First-principles data

compound & space group & functional & theoretical band gap Eg [eV] \\
\hline
LaMnGe & No. 129 & DFT (r2SCAN) & 0.00 \\
Al3SbTe3 & No. 31 & hybrid DFT (HSE06) & 1.65 \\
Ba2Mg(BO3)2 & No. 166 & hybrid DFT (HSE06) & 6.72 \\
PbCdZn4BeIn8Se20 & No. 82 & hybrid DFT (HSE06) & 1.13 \\